Calculated properties

Q: What does HISS give for an O-vacancy–2H complex near the interface of a HfO<sub>2</sub> overlayer on Ge(001) (0.4 Å into amorphous HfO<sub>2</sub> from interface 1, the upper Ge(001) face against HfO<sub>2</sub>) (remark: one site in one model; a nearby site is lower; a lower state of another sort isn't counted; includes a wider rearrangement of the stack; a lower structure may be missing; a broken-symmetry spin state; the passivant doesn't stay bonded at the defect; not checked against measurements)?
A: The −ΔE for the capture of 2 free H atoms, with q = +2 before and after capture is 7.32 eV.

Q: What does DFT-PBEsol give for Be-substituted polar orthorhombic ZrO<sub>2</sub> with Be on 3.12% of cation sites and 1.56% of the O sites vacant to compensate it (ε = +2% (biaxial), (111) film, Zr<sub>31</sub>BeO<sub>63</sub> SQS supercell, uniform P reversal, oxygen moving across the cation planes via a Pbcm structure) (remark: the same calculation in r2SCAN+rVV10 missed its lab check; real films switch at far lower fields)?
A: The forward-switching intrinsic E<sub>c</sub>, from the steepest gradient of the energy–polarization path is 16.1 MV/cm and the intrinsic switching field from the maximum slope of the energy path, backward is 15.5 MV/cm.

Q: What does PBEsol on HSE06 geometries give for a F<sub>O</sub>-V<sub>O</sub> pair in hexagonal La<sub>2</sub>O<sub>3</sub> (charge -3, spin 1, on the O site with 6 La at a mean 2.73 Å and the O site with 4 La at a mean 2.39 Å, about C1 symmetry, nucleus: La with 6 O at 2.31 to 2.72 Å and 1 F at 2.95 Å, 3.83 Å from the atom with the most spin) (remark: hardly checked against measurements for such a metal; the ground state is unsure; the orbital term is left out, and may be large; the isotropic part lacks core polarization)?
A: The ¹³⁹La isotropic hyperfine coupling constant is 94.6 MHz and the anisotropic HF constant b of ¹³⁹La (defined by A∥ = a + 2b) is 10.8 MHz.

Q: What does transition-state theory on r2SCAN+rVV10 with PBEsol's prefactor give for a single Ag adatom at a close-packed step of Ta(110) (remark: this method missed its lab check on barriers; the program warned about an electronic state; the slab's magnetism may be an artefact)?
A: The Γ<sub>hop</sub> per path on the terrace at 25 °C is 9.6e+06 s⁻¹, the Γ<sub>hop</sub> per path on the terrace at 100 °C is 9.9e+07 s⁻¹, the Γ<sub>hop</sub> per path on the terrace at 250 °C is 1.4e+09 s⁻¹ and the Γ<sub>hop</sub> per path on the terrace at 400 °C is 6.3e+09 s⁻¹.

Task: estimate the HISS result for a near-interface H interstitial at coherently strained In<sub>0.5</sub>Ga<sub>0.5</sub>P on GaAs(001) (5.3 Å into the In0.5Ga0.5P from interface 1, bonded to 1 P at charge +1, bonded to 1 Ga at charge -1, Fermi level at the VBM of GaAs, against H2 molecules) (remark: one site in one model; not checked against measurements).
Answer: defect formation energy in charge state 0 1.96 eV

Task: estimate the r2SCAN molecular dynamics result for the recoil ejection of TiO2 from the surface of (100)-oriented TiN with 5.6 × 10¹⁴ oxygen atoms/cm² added to its bare surface (collective outward surface-normal recoil of 16.89 eV on TiO<sub>2</sub> with its co-shared ligands, 2 Ti-N and 2 O-Ti substrate bonds, Ti 1.04 Å below the highest atom, 0.71 nm² cell, 0 K, one trajectory).
Answer: pull-back force on TiO<sub>2</sub> at 92.36 fs 1.79 eV/Å and pull-back force on TiO<sub>2</sub> at 117.52 fs 0.49 eV/Å

Task: estimate the optB86b-vdW on r2SCAN geometries result for Rh diffusion via vacancies in ZrC (Fm-3m) (occupying the C lattice site, associated with a missing C atom) (remark: not checked against measurements).
Answer: solute–vacancy binding energy (positive = attractive) 0.31 eV

Task: estimate the HSE06-D3(BJ)//r2SCAN+rVV10 result for the reaction O-Si(NCO)3* + H2O → O-Si(NCO)2(OH)* + HNCO (co-reactant's ligand exchange; following O-H* + Si(NCO)4 → O-Si(NCO)3* + HNCO; the grafted Si is bonded to one O of the surface) on amorphous SiO<sub>2</sub> with a surface OH density of 4.1 nm⁻² (slab area 1.45 nm² per cell) (remark: not checked against measurements; one patch of a glass that a learned potential made).
Answer: adsorption energy E<sub>ads</sub> of the reactant (negative = exothermic) -0.50 eV, E<sub>rxn</sub> (non-interacting reactants to non-interacting products) -0.09 eV, energy change on going from infinitely separated reactants to surface-bound products, before any desorb -0.83 eV and gaseous product desorption energy 0.75 eV

Task: estimate the optB86b-vdW on r2SCAN geometries result for Mo diffusion via vacancies in NbB<sub>2</sub> (P6/mmm) (occupying the Nb lattice site, associated with a missing Nb atom) (remark: the same calculation in r2SCAN missed its lab check).
Answer: diffusion activation energy at constant vacancy concentration 5.50 eV

Task: estimate the RPBE + harmonic transition-state theory on rescaled rev-vdW-DF2 geometries and vibrations result for inward diffusion of F at the Ni-terminated δ-Ni2Si(100) surface (axes b < a < c, 1.9 F atoms/nm², from its most stable site on the surface to that up to 2.15 Å deep) (remark: not checked against measurements; rough, as the saddle is mainly a motion of other atoms; the saddle leads to a state with a displaced host atom).
Answer: log₁₀(k/s⁻¹) at 200 °C -28.7, log₁₀(k/s⁻¹) at 300 °C -21.5 and log₁₀(k/s⁻¹) at 400 °C -16.5

Q: What does DFT-r2SCAN give for W diffusion via vacancies in TaN (P-62m) (occupying the Ta lattice site, associated with a missing Ta atom)?
A: The Bader charge on W in the most stable configuration is 0.88 e, the magnetic moment of the tungsten atom in the minimum-energy configuration is 0 Bohr magnetons, the relaxation volume in the lowest-energy state is -5.1 Å³ and the nearest tungsten-nitrogen separation in the lowest-energy state is 1.98 Å.

Task: estimate the DFT-HSE06 result for Li on Al's site in wurtzite AlN (P63mc) (charge -1, spin 1/2, about C3v symmetry, nucleus: Li with 4 N at 1.95 to 2.37 Å, part of the defect, 2.37 Å from the atom with the most spin).
Answer: A(⁷Li) principal value (smallest in magnitude) -2.19 MHz, ⁷Li principal hyperfine coupling constant of intermediate magnitude -9.80 MHz and ⁷Li A-tensor eigenvalue with the largest absolute value -9.80 MHz

Task: estimate the CCSD(T)//ωB97X-D3(BJ) result for the gas-phase dissociative ionization e⁻ + MgCpCl → MgCl + Cp⁺ + 2 e⁻ (remark: not checked against measurements).
Answer: thermochemical threshold at 0 K 12.06 eV

Task: estimate the DFT-HSE06 result for GeO<sub>2</sub>/Ge(110) interface with a nearby oxygen vacancy (d = 0.3 Å into a-GeO<sub>2</sub> from interface 1, 2 Ge nearest neighbors, E<sub>F</sub> − E<sub>V</sub>(Ge) = 0, O<sub>2</sub>-molecule chemical potential) (remark: one site in one model; the carrier is trapped on other atoms nearby; not checked against measurements).
Answer: defect formation energy in charge state -1 4.88 eV

Task: estimate the rev-vdW-DF2//r2SCAN+rVV10 result for the reaction AsH2C(CH3)3(g) → AsHC(CH3)3* + H* (dissociative adsorption; AsHC(CH3)3 goes to the Ge atom and H to the Sn atom) at the two atoms of one dimer (bare Ge and bare Sn) on clean Ge(001)-(2×1) (periodic surface cell, 2.56 nm²) (remark: r2SCAN+rVV10 missed its lab check on barriers).
Answer: activation barrier relative to the adsorbed state 0.90 eV, ΔE‡ measured from the infinitely separated reactants -0.18 eV and activation energy for the back reaction 0.91 eV

Task: estimate the DFT-PBEsol result for a single Na adatom on 4H-SiC(0001), with one H on each top Si atom (remark: the same calculation in r2SCAN+rVV10 missed its lab check on barriers).
Answer: hopping diffusion barrier E<sub>hop</sub> along the lowest-barrier direction 0.093 eV

Q: What does CCSD(T)//ωB97X-D3(BJ) give for the gas-phase abstraction pathway from GeH<sub>4</sub> + NH<sub>2</sub> to GeH<sub>3</sub> + NH<sub>3</sub> (remark: the same calculation in ωB97M-V missed its lab check on activation energies; its basis overbinds saddles with such heavy atoms, so the barrier is probably too low)?
A: The 298 K activation enthalpy for the doublet channel measured from the separated-reactant asymptote is 14.4 kJ mol⁻¹.

Task: estimate the DD-PBE0 on HSE06 geometries result for C on O's site next to Si on Al's site in α-Al2O3 (R-3c) (charge +1, spin 1, about C1 symmetry, nucleus: O with 4 Al at 1.86 to 1.99 Å, 2.68 Å from the atom with the most spin).
Answer: isotropic hyperfine parameter a for ¹⁷O -12.5 MHz, uniaxial hyperfine constant b of the oxygen-17 nucleus (A∥ = a + 2b) -3.41 MHz, quadrupolar coupling constant χ of oxygen-17 2.19 MHz and net unpaired spin inside the atomic Voronoi polyhedron 0.041 electrons

Task: estimate the DFT-r2SCAN result for TiAl (P4/mmm) (L10, [001] uniaxial tension superposed on 2 GPa hydrostatic tension, other stresses relaxed, stress and strain zeroed at the hydrostatic state) (remark: past the first instability in r2SCAN).
Answer: lateral strain normal to both the tensile axis and [100] at 35% elongation -5.1 %, lateral strain normal to both the tensile axis and [100] at 37.5% elongation -5.2 %, lateral strain normal to both the tensile axis and [100] at 40% elongation -5.3 % and lateral strain normal to both the tensile axis and [100] at 42.5% elongation -5.4 %

Task: estimate the LAK ΔSCF on r2SCAN geometries result for an O atom (neighbours Ga at 1.84 Å (which has 4 O), Ga at 1.88 Å (5 O), Zn at 2.02 Å (5 O), Zn at 2.25 Å (5 O)) in amorphous In-Ga-Zn oxide (In:Ga:Zn = 1:1:4) (defect-free, quenched sample 6) (remark: not checked against measurements; a learned potential made the glass).
Answer: O 1s core-level shift (CLS) from the mean O binding energy in the pristine film 0.05 eV

Q: What does DD-RSH-CAM give for In<sub>Bi</sub> in orthorhombic SrBi<sub>2</sub>Ta<sub>2</sub>O<sub>9</sub> (Cmc2<sub>1</sub>)?
A: The shortest In–O bond length, q = 0 is 2.08 Å, the In off-site displacement, q = 0 is 0.33 Å, the shortest In–O bond length, q = -2 is 2.42 Å and the In off-site displacement, q = -2 is 0.34 Å.

Task: estimate the ωB97M-V//ωB97X-D3(BJ) result for the gas-phase dissociation AsMe2(NEtMe)⁺ → AsMe2⁺ + NEtMe (remark: not checked against measurements).
Answer: dissociation energy at 0 K 2.89 eV

Q: What does r2SCAN+rVV10 give for Ni<sub>i</sub> in Al<sub>2</sub>SbAs (P-4m2) (chemically ordered alloy)?
A: The Bader charge of the Ni atom in charge state +2 is 0.24 e, the Bader charge of the Ni atom in charge state +1 is -0.36 e and the Bader charge of the Ni atom in charge state 0 is -0.52 e.

Q: What does DFT-HSE06 give for an O vacancy with added 2 F near the interface of SiO2 on Si0.75Ge0.25(001) strained to Si (5.6 Å deep in a-SiO<sub>2</sub>, measured from interface 1) (remark: one site in one model; its depth differs with its charge)?
A: The net spin polarization N↑ − N↓ in charge state 0 is 0.00 Bohr magnetons.